Calculated properties

model 4 of a normal C-C bond with 2 extra H atoms near the SiO₂/polar 4H-SiC interface (1.1 Å inside 4H-SiC from interface 1, SiO₂/4H-SiC on the (0001) Si face) was studied in r²SCAN (remark: one site in one model; shallow levels aren't counted; the passivant doesn't stay bonded at the defect; its depth differs with its charge), where its stable charge state at the VBM of 4H-SiC equals 2 e and its stable charge q for a Fermi energy at the 4H-SiC conduction-band edge equals 0.00 e.